Calculated properties

Ni3Zn2Ga (space group P4/mmm) / DFT-r2SCAN / ⟨q$_{Bader}$⟩(Ni): -0.27 e / ⟨q$_{Bader}$⟩(Zn): 0.24 e / ⟨q$_{Bader}$⟩(Ga): 0.34 e
IrNiRh (space group I4mm, no. 107) / DFT-r2SCAN / ⟨q$_{Bader}$⟩(Ni): 0.23 e / ⟨q$_{Bader}$⟩(Rh): -0.05 e / ⟨q$_{Bader}$⟩(Ir): -0.18 e
Ba2Co2F11 (space group P32) / r2SCAN+U / ⟨q$_{Bader}$⟩(Ba): 1.77 e / ⟨q$_{Bader}$⟩(Co): 1.98 e / ⟨q$_{Bader}$⟩(F): -0.68 e
GaMo$_2$O$_8$Rb (space group P$\bar{3}$m1, no. 164) / DFT-r2SCAN / ⟨q$_{Bader}$⟩(Rb): 0.90 e / ⟨q$_{Bader}$⟩(Ga): 2.13 e / ⟨q$_{Bader}$⟩(Mo): 2.74 e / ⟨q$_{Bader}$⟩(O): -1.07 e
U3Si (space group Pm-3m) / DFT-r2SCAN / ⟨q$_{Bader}$⟩(U): 0.35 e / ⟨q$_{Bader}$⟩(Si): -1.05 e
FePd5 (space group P-62m) / DFT-r2SCAN / ⟨q$_{Bader}$⟩(Fe): 0.86 e / ⟨q$_{Bader}$⟩(Pd): -0.17 e
B$_6$H$_6$K$_2$ (space group Fm$\bar{3}$m, no. 225) / DFT-r2SCAN / ⟨q$_{Bader}$⟩(K): 0.86 e / ⟨q$_{Bader}$⟩(B): 0.40 e / ⟨q$_{Bader}$⟩(H): -0.68 e
C$_{13}$H$_{18}$BrNO (space group P2$_1$, no. 4) / r2SCAN+rVV10 / ⟨q$_{Bader}$⟩(C): 0.10 e / ⟨q$_{Bader}$⟩(H): 0.06 e / ⟨q$_{Bader}$⟩(O): -1.19 e / ⟨q$_{Bader}$⟩(N): -1.06 e / ⟨q$_{Bader}$⟩(Br): -0.10 e
Cm(IO3)3 (space group P21/c) / DFT-r2SCAN / Bader partial charge averaged over Cm sites: 2.30 e / ⟨q$_{Bader}$⟩(I): 2.70 e / ⟨q$_{Bader}$⟩(O): -1.16 e
B$_{10}$CrLa$_2$ (space group Pbam, no. 55) / DFT-r2SCAN / ⟨q$_{Bader}$⟩(La): 1.72 e / ⟨q$_{Bader}$⟩(Cr): 0.85 e / ⟨q$_{Bader}$⟩(B): -0.43 e
Au$_2$Ba$_6$InPt (space group R3, no. 146) / DFT-r2SCAN / ⟨q$_{Bader}$⟩(Ba): 1.09 e / ⟨q$_{Bader}$⟩(Pt): -1.90 e / ⟨q$_{Bader}$⟩(Au): -1.46 e / ⟨q$_{Bader}$⟩(In): -1.73 e
Pb4Eu3BiO14 (space group R-3m) / DFT-r2SCAN / ⟨q$_{Bader}$⟩(Pb): 2.14 e / ⟨q$_{Bader}$⟩(Eu): 2.12 e / ⟨q$_{Bader}$⟩(Bi): 2.00 e / ⟨q$_{Bader}$⟩(O): -1.21 e
GeTaTe$_4$ (space group Cmc2$_1$, no. 36) / r2SCAN+rVV10 / ⟨q$_{Bader}$⟩(Ge): 0.22 e / ⟨q$_{Bader}$⟩(Ta): 1.38 e / ⟨q$_{Bader}$⟩(Te): -0.40 e
Ti2RhCu3 (space group Fddd) / DFT-r2SCAN / ⟨q$_{Bader}$⟩(Ti): 1.35 e / ⟨q$_{Bader}$⟩(Rh): -1.35 e / ⟨q$_{Bader}$⟩(Cu): -0.45 e
AgMgNi$_4$ (space group F$\bar{4}$3m, no. 216) / DFT-r2SCAN / ⟨q$_{Bader}$⟩(Mg): 1.63 e / ⟨q$_{Bader}$⟩(Ni): -0.34 e / ⟨q$_{Bader}$⟩(Ag): -0.26 e
ordered Cs$_{0.5}$Na$_{0.5}$ReO$_4$ (space group P$\bar{3}$m1, no. 164) / DFT-r2SCAN / ⟨q$_{Bader}$⟩(Cs): 0.92 e / ⟨q$_{Bader}$⟩(Na): 0.91 e / ⟨q$_{Bader}$⟩(Re): 2.92 e / ⟨q$_{Bader}$⟩(O): -0.96 e
Cd$_2$CuF$_8$Na (space group Cmmm, no. 65) / DFT-r2SCAN / ⟨q$_{Bader}$⟩(Na): 0.91 e / ⟨q$_{Bader}$⟩(Cu): 1.77 e / ⟨q$_{Bader}$⟩(Cd): 1.53 e / ⟨q$_{Bader}$⟩(F): -0.72 e
Pd8In2As (space group P4/mmm) / DFT-r2SCAN / ⟨q$_{Bader}$⟩(Pd): -0.23 e / ⟨q$_{Bader}$⟩(In): 0.85 e / ⟨q$_{Bader}$⟩(As): 0.18 e
Ag3Sc3SnSe8 (space group R-3m) / DFT-r2SCAN / ⟨q$_{Bader}$⟩(Ag): 0.46 e / ⟨q$_{Bader}$⟩(Sc): 1.81 e / ⟨q$_{Bader}$⟩(Sn): 1.39 e / ⟨q$_{Bader}$⟩(Se): -1.02 e
CuPtZn$_4$ (space group C2/m, no. 12) / DFT-r2SCAN / ⟨q$_{Bader}$⟩(Pt): -1.06 e / ⟨q$_{Bader}$⟩(Cu): -0.08 e / ⟨q$_{Bader}$⟩(Zn): 0.29 e
AlIrSc (space group P$\bar{6}$2m, no. 189) / DFT-r2SCAN / ⟨q$_{Bader}$⟩(Sc): 1.63 e / ⟨q$_{Bader}$⟩(Ir): -3.34 e / ⟨q$_{Bader}$⟩(Al): 1.71 e
Ag$_4$MgMo$_2$O$_{24}$Te$_8$ (space group P1, no. 1) / r2SCAN+U / ⟨q$_{Bader}$⟩(Ag): 0.67 e / ⟨q$_{Bader}$⟩(Mg): 1.77 e / ⟨q$_{Bader}$⟩(Mo): 2.66 e / ⟨q$_{Bader}$⟩(Te): 2.38 e / ⟨q$_{Bader}$⟩(O): -1.20 e
KO$_4$RbRu (space group P2$_1$/m, no. 11) / DFT-r2SCAN / ⟨q$_{Bader}$⟩(Rb): 0.89 e / ⟨q$_{Bader}$⟩(K): 0.87 e / ⟨q$_{Bader}$⟩(Ru): 2.04 e / ⟨q$_{Bader}$⟩(O): -0.95 e
EuLu$_2$Te$_4$ (space group P2/m, no. 10) / r2SCAN+rVV10 / ⟨q$_{Bader}$⟩(Eu): 1.42 e / ⟨q$_{Bader}$⟩(Lu): 1.81 e / ⟨q$_{Bader}$⟩(Te): -1.26 e
MoZr$_3$ (space group P4/mmm, no. 123) / DFT-r2SCAN / ⟨q$_{Bader}$⟩(Zr): 0.46 e / ⟨q$_{Bader}$⟩(Mo): -1.39 e
GaSr$_6$Zn (space group I4/mmm, no. 139) / DFT-r2SCAN / ⟨q$_{Bader}$⟩(Sr): 0.65 e / ⟨q$_{Bader}$⟩(Zn): -1.73 e / ⟨q$_{Bader}$⟩(Ga): -2.14 e
SrAg2GeSe2S2 (space group C2) / DFT-r2SCAN / ⟨q$_{Bader}$⟩(Ag): 0.34 e / ⟨q$_{Bader}$⟩(Sr): 1.59 e / ⟨q$_{Bader}$⟩(Ge): 1.23 e / ⟨q$_{Bader}$⟩(Se): -0.80 e / ⟨q$_{Bader}$⟩(S): -0.95 e
Al$_3$IrNb$_{12}$ (space group Pmmm, no. 47) / DFT-r2SCAN / ⟨q$_{Bader}$⟩(Nb): 0.24 e / ⟨q$_{Bader}$⟩(Ir): -2.16 e / ⟨q$_{Bader}$⟩(Al): -0.26 e
orthorhombic P$_2$Si (space group Pbam, no. 55) / r2SCAN+rVV10 / ⟨q$_{Bader}$⟩(Si): 1.97 e / ⟨q$_{Bader}$⟩(P): -0.99 e
GaLaNiRhSn (space group P4/nmm, no. 129) / DFT-r2SCAN / ⟨q$_{Bader}$⟩(La): 1.57 e / ⟨q$_{Bader}$⟩(Ni): -0.53 e / ⟨q$_{Bader}$⟩(Rh): -1.11 e / ⟨q$_{Bader}$⟩(Ga): 0.24 e / ⟨q$_{Bader}$⟩(Sn): -0.18 e
C$_9$H$_{10}$N$_2$ (space group P2$_1$, no. 4) / r2SCAN+rVV10 / ⟨q$_{Bader}$⟩(C): 0.14 e / ⟨q$_{Bader}$⟩(H): 0.15 e / ⟨q$_{Bader}$⟩(N): -1.34 e
Br$_4$Cu$_2$RbTl (space group I222, no. 23) / r2SCAN+rVV10 / ⟨q$_{Bader}$⟩(Rb): 0.84 e / ⟨q$_{Bader}$⟩(Tl): 0.69 e / ⟨q$_{Bader}$⟩(Cu): 0.44 e / ⟨q$_{Bader}$⟩(Br): -0.60 e